CuAlCr4Se8 in F-43m, No. 216 by r²SCAN => total magnetic moment per atom 0.86 μB/atom